* Hf2SnS4Te2 (P3m1): r²SCAN+D3(BJ) volume 25.3 Å³/atom
* Sr2IrO4 (P2/m): SevenNet-0 (machine-learned potential) G_VRH 32.41 GPa, Young's modulus (Voigt–Reuss–Hill average) 84.95 GPa, Poisson's ratio νH in the Hill approximation 0.310, speed of sound (longitudinal, polycrystalline) 4.451 km s⁻¹, transverse sound velocity vt of the polycrystalline aggregate 2.334 km s⁻¹, Debye temperature from elastic constants 301.1 K
* PbMgSe2 (Pmmn): LDA formation enthalpy -0.76 eV per atom
* AlInB8P6Sb4 (Pm), -2% uniaxial strain along [010]: r2SCAN strain energy 4.554 meV per atom, stress along the uniaxial loading direction (positive for tension) -4.459 GPa
* BaSrCd2 (R3m): HSEsol mean density of states in a window of roughly ±0.2 eV centred on EF 0.690 states/eV per atom, average band velocity magnitude at EF 4.070 10⁵ m/s
* TiMnCoGa (F-43m): r2SCAN (remark: doubtful) volume 13.5 Å³/atom
* Zr2HfS2Se4 (P3m1), +0.75% biaxial strain in the (0001) plane: rVV10 volume 25.2 Å³/atom
* CoPtMn2 (I-4m2): r2SCAN mass density 10.69 g/cc, average distance from each atom to its closest neighbor 2.645 angstrom, cell parameter a 3.741 angstrom, c-axis length 8.077 angstrom, avg. NN distance at the Mn site (12 neighbors) 2.717 angstrom
* Cu2ZnTiS4 (Pmn21): HSE06 (remark: doubtful) CBM effective mass 1.84 m_0
* Ba7Sb3N2 (I4/mmm), external pressure of 3 GPa: SG4 mean density of states in a window of roughly ±0.4 eV centred on EF 0.450 states/eV per atom
* Zr5Ni2Pt (P-4m2): HSE06 mean density of states in a window of roughly ±0.2 eV centred on EF 0.527 states/eV per atom
* Ba3SrPd4Te4 (C2), -0.75% biaxial strain parallel to (010): HSE06 theoretical bandgap 1.02 eV
* Cd2Hg3Se5 (I-4m2): PET-OMat-S+D3(BJ) (machine-learned potential) formation enthalpy -0.31 eV per atom
* Hf4N3 (C2/m), -1% biaxial strain parallel to (001): SG4 volume 12.7 Å³/atom
* B2 CoSi, under uniaxial strain of +1% in the [111] direction, other dimensions fixed: OFR2 net magnetization 0.36 μB/atom
* Sc3CoPt2 (P4/mmm), external pressure of 8 GPa: PBEsol mean density of states in a window of roughly ±0.2 eV centred on EF 0.618 states/eV per atom, spin polarization ratio near the Fermi energy -6.41 %